{"formula": "InP", "sg": "F-43m, no. 216", "case": "Ge_In at the In core of the 90° Shockley partial dislocation, Burgers vector 1/6⟨112⟩, line along ⟨110⟩, glide plane (111), core structure: glide set, with the double-period reconstruction, one defect per 16.7 Å of line", "xc": "r²SCAN", "distance between germanium and its closest atom in the bulk, charge +1 [Å]": 2.38, "net charge on the germanium atom from Löwdin population analysis, for the bulk defect with total charge +1 [e]": 0.35}
{"formula": "SiC", "sg": "P63mc, no. 186", "case": "Ge substituting for Si at the 90° Si-core basal Shockley partial, 4H polytype, Burgers vector 1/3⟨1-100⟩, line along ⟨11-20⟩, glide plane (0001), core structure: glide set, with the single-period reconstruction, one defect per 12.3 Å of line", "xc": "r²SCAN", "distance between germanium and its closest atom in the bulk, charge 0 [Å]": 1.95, "net charge on the germanium atom from Löwdin population analysis, for the bulk defect with total charge 0 [e]": 0.89, "bulk defect relaxation volume (q = 0) [Å^3]": 3.0}
{"formula": "Si", "sg": "Fd-3m, no. 227", "case": "Ge interstitial at the 90° Shockley partial dislocation, Burgers vector 1/6⟨112⟩, line along ⟨110⟩, glide plane (111), core structure: glide set, with the double-period reconstruction, one defect per 15.4 Å of line", "xc": "r²SCAN", "shortest interatomic distance to Ge at the core in charge state 0 [Å]": 2.40, "Löwdin charge on Ge at the dislocation core in charge state 0 [e]": -0.07, "lowest-energy site to core center distance (q = 0) [Å]": 2.8, "excess Voronoi volume of its most stable site in the clean dislocation core, for charge state 0 [%]": 3.5}